First-principles data

Within r2SCAN with half a core hole, an O atom (of a hydroxyl; neighbours Ga at 1.84 Å (which has 4 O), Ga at 1.87 Å (5 O); H at 1.006 Å; 1.01 Å from the defect) at interstitial H (charge +1; as a hydroxyl; nearest metals Ga at 2.3 Å, Ga at 2.4 Å, Ga at 2.4 Å, Ga at 2.8 Å and Ga at 3.0 Å) in amorphous form of Ga₂O₃ (remark: such values missed their lab check; a learned potential made the glass) is found to have an O K-edge onset energy relative to that of the same atom in the defect-free cell of 2.40 eV and a change in oxygen K-edge X-ray absorption centroid energy from that of the same atom without the defect of 1.80 eV.
An O atom (neighbours Ga at 1.84 Å (which has 4 O), Zn at 1.94 Å (4 O), In at 2.08 Å (5 O); 3.29 Å from the defect) at an O vacancy (charge 0; the missing O was bonded to 1 In, 1 Ga and 1 Zn; nearest metals Zn at 1.6 Å, Ga at 1.8 Å, In at 2.5 Å, Zn at 2.6 Å and In at 3.1 Å) in low-density a-InGaZnO₄ (ρ = 5.24 g/cm³) was studied in r2SCAN with a full core hole (remark: such values missed their lab check; a learned potential made the glass), where its O K-edge onset energy relative to that of the same atom in the defect-free cell equals -0.31 eV and its change in oxygen K-edge X-ray absorption centroid energy from that of the same atom without the defect equals 0.16 eV.
An O atom (neighbours Zn at 1.90 Å (which has 4 O), Zn at 1.91 Å (4 O), In at 2.00 Å (4 O); 3.73 Å from the defect) at an O vacancy (charge +2; the missing O was bonded to 1 Ga and 2 Zn; nearest metals Ga at 1.8 Å, Zn at 2.6 Å, Zn at 3.0 Å, Zn at 3.3 Å and Zn at 3.5 Å) in a-In–Ga–Zn–O with cation ratio In:Ga:Zn = 1:3:6 was studied in r2SCAN with half a core hole (remark: such values missed their lab check; a learned potential made the glass; includes a lasting rearrangement of the glass), where its O K-edge onset energy relative to that of the same atom in the defect-free cell equals -0.93 eV and its change in oxygen K-edge X-ray absorption centroid energy from that of the same atom without the defect equals 0.27 eV.
Within LAK with a full core hole on r2SCAN geometries, an O atom (neighbours Zn at 1.98 Å (which has 4 O), In at 2.06 Å (5 O), Zn at 2.07 Å (4 O), In at 2.17 Å (5 O); 3.47 Å from the defect) at an O vacancy (charge +2; the missing O was bonded to 1 In and 3 Zn; nearest metals Zn at 1.7 Å, In at 2.0 Å, Zn at 2.6 Å, Zn at 3.1 Å and Zn at 3.2 Å) in In-Zn-O in the amorphous phase (In:Zn at. ratio 1:3) (remark: such values missed their lab check; a learned potential made the glass) is found to have an O K-edge onset energy relative to that of the same atom in the defect-free cell of -0.28 eV and a change in oxygen K-edge X-ray absorption centroid energy from that of the same atom without the defect of 0.29 eV.
An O atom (neighbours Ga at 1.83 Å (which has 4 O), Ga at 1.90 Å (4 O), Zn at 2.08 Å (4 O); 2.48 Å from the defect) at an O vacancy (charge +2; the missing O was bonded to 1 In, 2 Ga and 1 Zn; nearest metals Ga at 2.4 Å, Zn at 2.5 Å, In at 2.5 Å, Ga at 2.8 Å and Ga at 3.6 Å) in a-In–Ga–Zn–O with cation ratio In:Ga:Zn = 1:2:1 was studied in r2SCAN with half a core hole (remark: such values missed their lab check; a learned potential made the glass), where its O K-edge onset energy relative to that of the same atom in the defect-free cell equals -0.20 eV and its change in oxygen K-edge X-ray absorption centroid energy from that of the same atom without the defect equals -0.22 eV.
Within r2SCAN with a full core hole, an O atom (neighbours In at 2.06 Å (which has 5 O), In at 2.14 Å (5 O), In at 2.19 Å (6 O); 3.16 Å from the defect) at an O vacancy (charge 0; the missing O was bonded to 3 In and 1 Zn; nearest metals In at 2.0 Å, In at 2.4 Å, Zn at 2.6 Å, In at 2.8 Å and Zn at 3.4 Å) in In-Zn-O in the amorphous phase (In:Zn at. ratio 1:1) (remark: such values missed their lab check; a learned potential made the glass) is found to have an O K-edge onset energy relative to that of the same atom in the defect-free cell of -0.74 eV and a change in oxygen K-edge X-ray absorption centroid energy from that of the same atom without the defect of 0.28 eV.
Within r2SCAN with a full core hole, an O atom (neighbours Ga at 1.89 Å (which has 4 O), Ga at 1.90 Å (3 O), Zn at 2.05 Å (4 O), Zn at 2.37 Å (4 O); 2.36 Å from the defect) at an O vacancy (charge 0; the missing O was bonded to 1 In, 1 Ga and 2 Zn; nearest metals Ga at 1.7 Å, In at 1.9 Å, Zn at 2.4 Å, Zn at 2.9 Å and Zn at 2.9 Å) in amorphous In-Ga-Zn oxide (In:Ga:Zn = 3:1:2) (remark: such values missed their lab check; a learned potential made the glass; includes a lasting rearrangement of the glass) is found to have an O K-edge onset energy relative to that of the same atom in the defect-free cell of 0.09 eV and a change in oxygen K-edge X-ray absorption centroid energy from that of the same atom without the defect of -0.26 eV.
An O atom (neighbours Zn at 1.87 Å (which has 4 O), In at 2.16 Å (6 O), In at 2.25 Å (5 O), In at 2.26 Å (5 O); 2.75 Å from the defect) at an O vacancy (charge +2; the missing O was bonded to 3 In and 1 Zn; nearest metals In at 2.2 Å, In at 2.2 Å, In at 2.4 Å, Zn at 2.9 Å and In at 3.6 Å) in a-In–Ga–Zn–O with cation ratio In:Ga:Zn = 2:1:1 was studied in LAK with a full core hole on r2SCAN geometries (remark: such values missed their lab check; a learned potential made the glass; includes a lasting rearrangement of the glass), where its O K-edge onset energy relative to that of the same atom in the defect-free cell equals 0.11 eV and its change in oxygen K-edge X-ray absorption centroid energy from that of the same atom without the defect equals 0.25 eV.
Within LAK with a full core hole on r2SCAN geometries, an O atom (neighbours Ga at 1.83 Å (which has 4 O), Ga at 1.95 Å (5 O), In at 2.21 Å (6 O); 3.92 Å from the defect) at an O vacancy (charge 0; the missing O was bonded to 2 In, 1 Ga and 1 Zn; nearest metals Zn at 1.5 Å, In at 1.9 Å, Ga at 2.5 Å, In at 2.6 Å and Zn at 3.1 Å) in a-In–Ga–Zn–O with cation ratio In:Ga:Zn = 2:1:2 (remark: such values missed their lab check; a learned potential made the glass) is found to have an O K-edge onset energy relative to that of the same atom in the defect-free cell of -0.24 eV and a change in oxygen K-edge X-ray absorption centroid energy from that of the same atom without the defect of 0.07 eV.
Within LAK with a full core hole on r2SCAN geometries, an O atom (neighbours In at 2.08 Å (which has 5 O), In at 2.13 Å (5 O), In at 2.38 Å (6 O), In at 2.64 Å (6 O); 3.89 Å from the defect) at an O vacancy (charge 0; the missing O was bonded to 4 In; nearest metals In at 1.8 Å, In at 2.2 Å, In at 2.9 Å, In at 3.0 Å and In at 3.1 Å) in amorphous form of In₂O₃ (remark: such values missed their lab check; a learned potential made the glass; it may ionize in a larger cell; includes a lasting rearrangement of the glass) is found to have an O K-edge onset energy relative to that of the same atom in the defect-free cell of 0.22 eV and a change in oxygen K-edge X-ray absorption centroid energy from that of the same atom without the defect of 0.07 eV.
Within r2SCAN with half a core hole, an O atom (neighbours Zn at 2.08 Å (which has 4 O), In at 2.14 Å (5 O), In at 2.15 Å (5 O), In at 2.28 Å (6 O); 2.69 Å from the defect) at an O vacancy (charge 0; the missing O was bonded to 2 In and 2 Zn; nearest metals In at 1.4 Å, Zn at 1.8 Å, Zn at 2.6 Å, In at 2.6 Å and Zn at 3.1 Å) in a-In–Ga–Zn–O with cation ratio In:Ga:Zn = 5:1:3 (remark: such values missed their lab check; a learned potential made the glass) is found to have an O K-edge onset energy relative to that of the same atom in the defect-free cell of -0.18 eV and a change in oxygen K-edge X-ray absorption centroid energy from that of the same atom without the defect of -0.20 eV.
An O atom (neighbours Zn at 1.96 Å (which has 4 O), Zn at 1.99 Å (4 O), In at 2.05 Å (5 O); 3.53 Å from the defect) at an O vacancy (charge 0; the missing O was bonded to 2 In and 1 Ga; nearest metals Ga at 1.5 Å, In at 1.8 Å, Zn at 3.2 Å, In at 3.3 Å and Zn at 3.4 Å) in a-In–Ga–Zn–O with cation ratio In:Ga:Zn = 5:1:6 was studied in LAK with a full core hole on r2SCAN geometries (remark: such values missed their lab check; a learned potential made the glass; includes a lasting rearrangement of the glass), where its O K-edge onset energy relative to that of the same atom in the defect-free cell equals 0.59 eV and its change in oxygen K-edge X-ray absorption centroid energy from that of the same atom without the defect equals 0.03 eV.
Within r2SCAN with half a core hole, an O atom (of a hydroxyl; neighbours Zn at 2.00 Å (which has 4 O), Zn at 2.06 Å (4 O), In at 2.26 Å (5 O); H at 1.000 Å; 1.0 Å from the defect) at interstitial H (charge +1; as a hydroxyl; nearest metals Zn at 2.5 Å, In at 2.5 Å, Ga at 2.5 Å, Zn at 2.6 Å and In at 2.7 Å) in amorphous In-Ga-Zn oxide (In:Ga:Zn = 1:3:2) (remark: such values missed their lab check; a learned potential made the glass) is found to have an O K-edge onset energy relative to that of the same atom in the defect-free cell of 2.17 eV and a change in oxygen K-edge X-ray absorption centroid energy from that of the same atom without the defect of 1.68 eV.
Within LAK with a full core hole on r2SCAN geometries, an O atom (of a hydroxyl; neighbours Ga at 1.95 Å (which has 4 O), Zn at 2.01 Å (4 O), In at 2.35 Å (5 O); H at 0.981 Å; 0.98 Å from the defect) at interstitial H (charge +1; as a hydroxyl; nearest metals Ga at 2.5 Å, Zn at 2.6 Å, Zn at 2.6 Å, Ga at 2.7 Å and In at 2.7 Å) in a-In–Ga–Zn–O with cation ratio In:Ga:Zn = 1:1:2 (remark: such values missed their lab check; a learned potential made the glass) is found to have an O K-edge onset energy relative to that of the same atom in the defect-free cell of 2.22 eV and a change in oxygen K-edge X-ray absorption centroid energy from that of the same atom without the defect of 0.87 eV.
An O atom (neighbours Ga at 1.88 Å (which has 4 O), In at 2.09 Å (5 O), In at 2.18 Å (5 O), In at 2.58 Å (6 O); 2.48 Å from the defect) at an O vacancy (charge +2; the missing O was bonded to 3 In; nearest metals In at 2.3 Å, In at 2.3 Å, In at 2.5 Å, In at 3.1 Å and In at 3.2 Å) in a-In–Ga–Zn–O with cation ratio In:Ga:Zn = 10:1:1 was studied in r2SCAN with a full core hole (remark: such values missed their lab check; a learned potential made the glass), where its O K-edge onset energy relative to that of the same atom in the defect-free cell equals -0.18 eV and its change in oxygen K-edge X-ray absorption centroid energy from that of the same atom without the defect equals 0.02 eV.
Within r2SCAN with a full core hole, an O atom (neighbours Zn at 1.94 Å (which has 4 O), In at 2.01 Å (5 O), In at 2.10 Å (6 O), Zn at 2.19 Å (4 O); 2.2 Å from the defect) at an O vacancy (charge +2; the missing O was bonded to 2 In, 1 Ga and 1 Zn; nearest metals Zn at 2.1 Å, In at 2.4 Å, Ga at 2.5 Å, In at 2.7 Å and Zn at 3.3 Å) in amorphous In-Ga-Zn oxide (In:Ga:Zn = 3:1:1) (remark: such values missed their lab check; a learned potential made the glass; includes a lasting rearrangement of the glass) is found to have an O K-edge onset energy relative to that of the same atom in the defect-free cell of 0.20 eV and a change in oxygen K-edge X-ray absorption centroid energy from that of the same atom without the defect of -0.02 eV.